Simulation summary

r2SCAN+rVV10 run on MnIn2SbSe6 (C2/c) finished: heat of formation = -0.53 eV/atom
r²SCAN run on Sr11Zn4In9 (Cmmm) finished: heat of formation = -0.44 eV/atom
r2SCAN+U run on TlAg2NiF8 (P2/m) finished: heat of formation = -1.75 eV/atom
r²SCAN run on VMnAl (I4mm) finished: heat of formation = -0.33 eV/atom
r²SCAN run on NiRhZn3 (Cmcm) finished: heat of formation = -0.31 eV/atom
r²SCAN run on Ni3Cu2Zn4 (C2/m) finished: heat of formation = -0.14 eV/atom
r2SCAN+rVV10 run on Ac2NI3 (C2/m) finished: heat of formation = -1.78 eV/atom
r²SCAN run on Ba4IrAu (I4/mcm) finished: heat of formation = -0.39 eV/atom